{"compound": "Nd3ZrSb5", "space_group": "P63/mcm", "method": "r²SCAN+rVV10", "density [g/cm³]": 7.65, "energy above competing phases [meV/atom]": 39, "states at Fermi level [per eV per atom]": 0.39}
{"compound": "Na11Hg2Cd2", "space_group": "C222", "method": "r²SCAN", "density [g/cm³]": 3.10, "energy above competing phases [meV/atom]": 10, "cohesive energy [eV/atom]": 1.09, "states at Fermi level [per eV per atom]": 0.43}
{"compound": "KCrSe2", "space_group": "R-3m", "method": "r²SCAN", "density [g/cm³]": 4.39, "energy above competing phases [meV/atom]": -57, "cohesive energy [eV/atom]": 3.48}
{"compound": "InNb2CS2", "space_group": "P-3m1", "method": "r²SCAN+rVV10", "density [g/cm³]": 5.91, "energy above competing phases [meV/atom]": 37, "cohesive energy [eV/atom]": 5.90, "states at Fermi level [per eV per atom]": 0.35}
{"compound": "Sr3SnSe4", "space_group": "R3m", "method": "r²SCAN+rVV10", "density [g/cm³]": 4.81, "energy above competing phases [meV/atom]": 4, "cohesive energy [eV/atom]": 4.42}
{"compound": "HfS2", "space_group": "P42/mnm", "method": "r²SCAN+rVV10", "density [g/cm³]": 5.99, "energy above competing phases [meV/atom]": 106, "cohesive energy [eV/atom]": 5.98, "lab value": "HfS2 (hexagonal, P-3m1): density = 6 g/cm³"}
{"compound": "BaPH", "space_group": "R3m", "method": "r²SCAN", "density [g/cm³]": 3.76, "energy above competing phases [meV/atom]": -70, "cohesive energy [eV/atom]": 3.50}
{"compound": "LiLuTe2", "space_group": "R-3m", "method": "r²SCAN+rVV10", "density [g/cm³]": 6.63, "energy above competing phases [meV/atom]": 7, "cohesive energy [eV/atom]": 4.25}
{"compound": "Li9Cr2F15", "space_group": "Cm", "method": "r²SCAN+U", "density [g/cm³]": 3.06, "energy above competing phases [meV/atom]": 31}
{"compound": "IrSiAs", "space_group": "Pmn21", "method": "r²SCAN", "density [g/cm³]": 10.03, "energy above competing phases [meV/atom]": 88, "cohesive energy [eV/atom]": 5.40}
{"compound": "BiThTe", "space_group": "P4/nmm", "method": "r²SCAN+rVV10", "density [g/cm³]": 10.13, "energy above competing phases [meV/atom]": -33, "cohesive energy [eV/atom]": 4.89, "states at Fermi level [per eV per atom]": 0.481}
{"compound": "YAu3", "space_group": "Pmmn", "method": "r²SCAN", "density [g/cm³]": 14.24, "energy above competing phases [meV/atom]": -27, "cohesive energy [eV/atom]": 4.36, "states at Fermi level [per eV per atom]": 0.32}
{"compound": "LiAcMo3O8", "space_group": "P3m1", "method": "r²SCAN+U", "density [g/cm³]": 6.50, "energy above competing phases [meV/atom]": 126}
{"compound": "AuThN", "space_group": "P4/nmm", "method": "r²SCAN", "density [g/cm³]": 12.07, "energy above competing phases [meV/atom]": -10, "cohesive energy [eV/atom]": 6.14, "states at Fermi level [per eV per atom]": 0.03}
{"compound": "ZrTiTe4", "space_group": "P-3m1", "method": "r²SCAN+D4", "density [g/cm³]": 6.11, "energy above competing phases [meV/atom]": 11, "states at Fermi level [per eV per atom]": 0.33}
{"compound": "CsLaS2", "space_group": "R-3m", "method": "r²SCAN+rVV10", "density [g/cm³]": 4.32, "energy above competing phases [meV/atom]": -128, "cohesive energy [eV/atom]": 4.98}
{"compound": "LaRu2Ge2", "space_group": "I4/mmm", "method": "r²SCAN", "density [g/cm³]": 8.54, "energy above competing phases [meV/atom]": -127, "states at Fermi level [per eV per atom]": 0.38}
{"compound": "BeGeF4", "space_group": "P21", "method": "r²SCAN", "density [g/cm³]": 3.26, "energy above competing phases [meV/atom]": 37, "cohesive energy [eV/atom]": 4.67}
{"compound": "rhombohedral CuI", "space_group": "R-3m", "method": "optB86b-vdW", "density [g/cm³]": 6.00, "energy above competing phases [meV/atom]": 19, "lab value": "CuI (cubic, F-43m): density = 5.67 g/cm³ (298 K)"}
{"compound": "Mo2Ga2C", "space_group": "P-3m1", "method": "r²SCAN", "density [g/cm³]": 8.02, "cohesive energy [eV/atom]": 4.90, "states at Fermi level [per eV per atom]": 0.741}
{"compound": "NaTaO3", "space_group": "R3c", "method": "r²SCAN+rVV10", "density [g/cm³]": 7.14, "cohesive energy [eV/atom]": 6.54, "lab value": "NaTaO3 (perovskite type, Pnma): density = 7.119 g/cm³ (X-ray cell volume)"}
{"compound": "lanarkite (Pb2O(SO4))", "method": "r²SCAN", "density [g/cm³]": 6.95, "energy above competing phases [meV/atom]": -13, "cohesive energy [eV/atom]": 4.37, "lab value": "density = 6.92 g/cm³ (lanarkite, given as specific gravity)"}
{"compound": "BiSbO3", "space_group": "P21/c", "method": "r²SCAN+rVV10", "density [g/cm³]": 7.45, "energy above competing phases [meV/atom]": 30, "cohesive energy [eV/atom]": 4.18}
{"compound": "Tl2NiMnO6", "space_group": "P21/m", "method": "r²SCAN+U", "density [g/cm³]": 9.32, "energy above competing phases [meV/atom]": 48}